Calculated properties

Calculations on RuC3O3Br2 (C2/m) with HSE06 yield a calculated electronic band gap of 3.47 eV.

Calculations on Sr3AlSbO7 (I4mm) with r2SCAN yield a stiffness matrix element C11 of 278 GPa, a stiffness matrix element C12 of 74.7 GPa, a stiffness matrix element C13 of 79.8 GPa, a stiffness matrix element C33 of 132 GPa, a stiffness matrix element C44 of 76.2 GPa and a stiffness matrix element C66 of 104 GPa.

With HSE06, we obtain for Ag2MnPdCl6 (R3) a maximum absolute local magnetic moment on Mn (atomic-sphere integration) of 4.43 Bohr magnetons and a maximum absolute local magnetic moment on Pd (atomic-sphere integration) of 1.27 Bohr magnetons.

Calculations on BaBiO2I (Cmcm) with r2SCAN shifted to the HSE06 gap yield a photon energy at which the direct absorption coefficient reaches 1 μm⁻¹ of 4.43 eV, a calculated energy difference ΔE (absorption onset minus band gap) of 0.43 eV, a photon energy at which the direct absorption coefficient reaches 10 μm⁻¹ of 4.85 eV, an α_dir(589 nm) of 0.00 per μm and a η_max of an ideal 0.5 μm thick solar cell (direct transitions only) of 0.0 %.

Calculations on Ag2In2SnS6 (C2/m) with r2SCAN yield an average QTAIM atomic volume of Ag of 19.8 Å3, an average QTAIM atomic volume of In of 15.2 Å3, an average QTAIM atomic volume of Sn of 14.5 Å3 and an average QTAIM atomic volume of S of 25.9 Å3.

Calculations on Cu2ScAlO4 (P-3m1) with r2SCAN yield a me* of 0.66 m_e.

With r2SCAN, we obtain for Y3ZrFe8 (R3m) an intraband plasma frequency of 2.89 eV, a Fermi-surface rms average of vF of 2.76 ×10⁵ m/s, a product of electrical resistivity ρ and carrier mean free path λ of 22.7 ×10⁻¹⁶ Ω m², a minimum plasma frequency of 2.88 eV, a largest principal value of ωp of 2.90 eV and an electrical resistivity times electron mean free path (ρ·λ) for transport along the best axis of 22.4 ×10⁻¹⁶ Ω m².

With r2SCAN, we obtain for Ti2VSn (P4/mmm) (remark: metallic, and in good metals electrons carry most of the heat) a κel at 300 K from the Wiedemann–Franz relation of 15 W m⁻¹ K⁻¹, a B/G ratio of 1.85, a longitudinal sound velocity vL of 5.51 km s⁻¹, a transverse sound velocity of 3.09 km s⁻¹, a vm of 3.44 km s⁻¹, a θD of 396 K and a minimal lattice thermal conductivity (k_min) of 0.97 W m⁻¹ K⁻¹.

With r2SCAN, we obtain for BaRh4As12 (Im-3) a mean net atomic charge of Ba from Bader analysis of 1.32 e, a mean net atomic charge of Rh from Bader analysis of -0.18 e and a mean net atomic charge of As from Bader analysis of -0.05 e.

With r2SCAN, we obtain for Fe4CoGa2 (R-3m) a magnetic moment per atom of 1.63 Bohr magnetons per atom.

Calculations on Ga2AlAsSe3 (Cm) with r2SCAN+rVV10 yield a calculated smallest direct band-gap energy Eg,dir of 0.96 eV.

With r2SCAN+rVV10, we obtain for CdSbP (C2) a mean net atomic charge of Cd from Bader analysis of 0.53 e, a mean net atomic charge of Sb from Bader analysis of 0.00 e and a mean net atomic charge of P from Bader analysis of -0.53 e.

With r2SCAN+rVV10, we obtain for Ba3SeS2 (Immm) a me* of 0.44 m_e.

With r2SCAN+rVV10, we obtain for 1T-vanadium disulfide (P-3m1) a N(EF) of 0.15 per eV per atom.

With r2SCAN+rVV10, we obtain for K2CuU3S8 (R3m) a magnetization of 0.14 T and a DOS spin polarization at EF of 100 %.

Calculations on BaZrMoN4 (P2_1/m) with r2SCAN yield a shear elastic modulus of 20.9 GPa, an E of 57.5 GPa, a Poisson coefficient of 0.37, a crystal density of 5.35 g/cm^3, a modulus of hydrostatic compression of 70.5 GPa and an A^U of 18.

Calculations on Cd2RhF8 (C2/m) with r2SCAN yield a spin splitting between the valence band edges of 0.28 eV and an onset of opposite-spin states above the bottom of the conduction band of 1.74 eV.

With HSE06, we obtain for HfSe4Br2Cl4 (P-1) a calculated smallest direct band-gap energy Eg,dir of 2.00 eV, a calculated band gap including spin-orbit coupling of 1.93 eV and a calculated smallest same-k valence-to-conduction gap with SOC of 1.99 eV.

With r2SCAN, we obtain for Nb3Mn4B7 (Cmcm) a mean net atomic charge of Nb from Bader analysis of 1.42 e, a mean net atomic charge of Mn from Bader analysis of 0.38 e and a mean net atomic charge of B from Bader analysis of -0.83 e.

Calculations on YNi6Zn6 (Immm) with r2SCAN yield an average QTAIM atomic volume of Y of 14.3 Å3, an average QTAIM atomic volume of Ni of 12.9 Å3 and an average QTAIM atomic volume of Zn of 13.1 Å3.

Calculations on palladium monotelluride (R-3m) with r2SCAN+rVV10 yield a N(EF) of 0.49 per eV per atom.

Calculations on calcium manganite (R-3) with r2SCAN+U yield a mean local plus induced spin moment per Mn atom of 3 Bohr magnetons.

Calculations on Ni3AuN (Pmmm) with r2SCAN yield a ⟨ε2^inter⟩ (800–2500 nm) of 41.

Calculations on NdBr3 (Cmcm) with r2SCAN+rVV10 shifted to the HSE06 gap yield a long-wavelength refractive index of 2.07, an optical permittivity ε_opt of 4.27, an index of refraction at 589 nm of 2.13, a Δn (long-wavelength limit) of 0.100, a birefringence value (Δn) at λ = 589 nm of 0.112 and a reciprocal dispersive power of 24.